Computed values

PBE+D3(BJ) predicts that Al₂As₃B₃GaN₃ (P6̄2m) has an enthalpy of formation of -0.1 eV atom⁻¹.